RbAg2AuS2 [C2/m], -1.6% biaxial strain in the (010) plane / r²SCAN / a-axis length 10.21 Å / unit-cell edge length b 5.856 Å / c lattice constant 5.588 Å / crystal density 5.591 g/cm³ / average nearest-neighbor distance 2.562 Å / minimum distance from Rb to its nearest neighbors 3.566 Å
AgAlSe₂ [P4̄m2, #115], biaxially strained by +0.75% in the (001) plane / r²SCAN / a-axis length 3.968 Å / c lattice constant 6.272 Å / crystal density 4.924 g/cm³ / average nearest-neighbor distance 2.475 Å / minimum distance from Al to its nearest neighbors 2.417 Å / distance from Al to its farthest first-shell neighbor 2.417 Å [experiment: unstrained AgAlSe2 (chalcopyrite, I-42d): density 5.07 g/cm³ (X-ray)]
AlB₄N₄P [R3m, #160] / r²SCAN / a-axis length 2.816 Å / c lattice constant 34.66 Å / crystal density 3.291 g/cm³ / average nearest-neighbor distance 1.628 Å / minimum distance from Al to its nearest neighbors 1.777 Å / distance from Al to its farthest first-shell neighbor 1.890 Å
MgInAlO₄ [R3m, #160] / r²SCAN / a-axis length 3.280 Å / c lattice constant 25.11 Å / crystal density 4.900 g/cm³ / average nearest-neighbor distance 1.939 Å